ReF4⁻ formation by electron attachment to gas-phase ReF5 with loss of a neutral fluorine atom by r2SCAN-D4//ωB97X-D3(BJ) (remark: not checked against measurements; a ground state's spin is unsure) -> 0 K thermochemical limit for the reaction 1.40 eV
HCHO adsorbed on the Al-terminated Al3Ti(110) surface by RPBE//rev-vdW-DF2 (remark: the same calculation in rev-vdW-DF2 missed its lab check) -> surface binding energy of the adsorbate, Eb (negative if bound) -0.82 eV, formation energy E_f with respect to gaseous CH4, H2O and H2 1.55 eV